Calculated properties

Q: What does SOGGA give for Ta2ZnAl (space group I4/mmm) (on the lattice of Ta2AuAl) (remark: doubtful)?
A: The avg. Fermi velocity v_F is 5.327 10⁵ m/s, the ω_p ∥ c is 4.277 eV and the product of resistivity and electron mean free path along the c direction is 15.61 10⁻¹⁶ Ω m².

Q: What does OFR2 give for W₃Cr (space group Fm3̄m) (remark: doubtful)?
A: The avg. Fermi velocity v_F is 3.945 10⁵ m/s.

Task: estimate the vdW-DF result for CaYGaSi (space group Amm2) (remark: doubtful).
Answer: avg. Fermi velocity v_F 2.758 10⁵ m/s

Q: What does r2SCAN give for TiAl3 (space group Pmmm) (remark: doubtful)?
A: The avg. Fermi velocity v_F is 4.173 10⁵ m/s.

Q: What does r2SCAN give for MoGe (space group Pm-3m) (on the lattice of MoSi) (remark: doubtful)?
A: The avg. Fermi velocity v_F is 4.446 10⁵ m/s.

Task: estimate the LDA (VWN) result for Ca2PtIn (space group P4/mmm) (remark: doubtful).
Answer: avg. Fermi velocity v_F 6.115 10⁵ m/s

Task: estimate the HSE06 result for TiS (space group P63/mmc) (-2.4% biaxial strain in the (10-10) plane).
Answer: avg. Fermi velocity v_F 3.466 10⁵ m/s, strain energy 13.84 meV/atom and direction-averaged in-plane stress σ_ip (positive for tension) -7.299 GPa

Q: What does LDA give for Ba₂ZnAu (space group P3m1) (remark: doubtful)?
A: The avg. Fermi velocity v_F is 2.378 10⁵ m/s.

Task: estimate the HISS result for Pd3Zn (space group Pmmm) (on the lattice of Rh3Zn).
Answer: avg. Fermi velocity v_F 7.237 10⁵ m/s

Task: estimate the WC result for Au₂SbTe (space group P6̄m2) (constrained to the Cu₂SbTe lattice) (remark: doubtful).
Answer: avg. Fermi velocity v_F 11.25 10⁵ m/s

Q: What does LDA give for BaCuSi2 (space group R-3m) (remark: doubtful)?
A: The avg. Fermi velocity v_F is 6.091 10⁵ m/s.

Q: What does r2SCAN+SOC give for TaNb2Al (space group P4/mmm) (remark: doubtful)?
A: The avg. Fermi velocity v_F is 3.124 10⁵ m/s.

Task: estimate the revTPSS result for ScInCdAl (space group Pmmm) (remark: doubtful).
Answer: avg. Fermi velocity v_F 7.440 10⁵ m/s

Task: estimate the HSEsol result for Sc₂RhZn (space group P4/mmm) (remark: doubtful).
Answer: avg. Fermi velocity v_F 5.874 10⁵ m/s

Task: estimate the PBEsol result for V₂RhGa (space group P4/mmm) (remark: doubtful).
Answer: avg. Fermi velocity v_F 3.079 10⁵ m/s

Q: What does PBEsol give for CaTiPd₂ (space group P4/mmm) (remark: doubtful)?
A: The avg. Fermi velocity v_F is 3.164 10⁵ m/s.